Computed values

## monoclinic GeSi$_{2}$ [C2/m], -1.5% equibiaxial strain in (001)
PET-MAD-S 1.6 (machine-learned potential) results
lowest optical phonon frequency at Γ (imaginary shown as negative): 108.9 cm^-1

## orthorhombic Al$_{3}$As$_{2}$Sb [Imm2], +2% strain along [010], no Poisson relaxation
MACE-MPA-0 (machine-learned potential) results
lowest optical phonon frequency at Γ (imaginary shown as negative): 79.34 cm^-1

## luzonite Al$_{0.25}$Ga$_{0.75}$As
DFT-PBEsol results
lowest optical phonon frequency at Γ (imaginary shown as negative): 71.60 cm^-1

## ZrSiS [P4/nmm], +1.6% biaxial strain in the (110) plane
RPBE results
lowest optical phonon frequency at Γ (imaginary shown as negative): 122.8 cm^-1

## cubic Laves phase HfZn$_{2}$
DFT-r2SCAN results
lowest optical phonon frequency at Γ (imaginary shown as negative): 102.6 cm^-1

## rhombohedral Li$_{2}$BiNbO$_{6}$ [R3]
PET-MAD-S 1.6 (machine-learned potential) results
lowest optical phonon frequency at Γ (imaginary shown as negative): 157.1 cm^-1

## cubic ordered ZnTe$_{0.25}$Se$_{0.75}$ [P$\bar{4}$3m]
Stillinger-Weber (force field) results
lowest optical phonon frequency at Γ (imaginary shown as negative): 106.5 cm^-1

## Al2Cu [I4/mmm], at 3 GPa
SevenNet-l3i5 (machine-learned potential) results
lowest optical phonon frequency at Γ (imaginary shown as negative): 160.3 cm^-1

## rutile SnO$_{2}$ [P4$_{2}$/mnm], at 5 gigapascals
PET-OMat-S (machine-learned potential) results
lowest optical phonon frequency at Γ (imaginary shown as negative): 12.37 cm^-1

## AuFeSe2 [Amm2]
SevenNet-0 (machine-learned potential) results
lowest optical phonon frequency at Γ (imaginary shown as negative): -67.28 cm^-1

## BeGa2O4 [P21/m], +3.6% biaxial strain in the (001) plane
DFT-PBE results
lowest optical phonon frequency at Γ (imaginary shown as negative): 79.88 cm^-1

## cuprite Cu$_{2}$O, shear strain of +3% between the [001] and [110] directions
DFT-PBE results
lowest optical phonon frequency at Γ (imaginary shown as negative): 68.86 cm^-1